Calculated properties

fourfold vacancy beside Sn in HfO2 at Δμ(O) = −3 eV by r2SCAN (Freysoldt) => thermal ionisation energy of the first trapped electron 2.25 eV, optical ionization energy of the first trapped electron 3.83 eV, U (correlation energy) -0.518 eV